zero-bias MIM junction of FE Hf0.5Zr0.5O2(111) (Pca2_1) with Ru(0001) on both sides, 6 cation planes thick, ordered alloy, hcp Ru strained to fit the film, abrupt single-domain model, polarization counted from cubic fluorite, polarized from bottom to top, with one added H atom in the bottom electrode, one per 45 Å², neutral cell; r²SCAN+rVV10 (remark: not checked against measurements); formation energy of the added H (relative to H2 at 0 K, uncorrected): 0.22 eV; Bader electron transfer ΔN (defect → bottom-electrode atoms): -0.18; Bader electron transfer from the defect to the top electrode atoms: 0.01; Bader charge of the added H: -0.18 e; depth of the added H past the electrode's first metal plane: 0.64 Å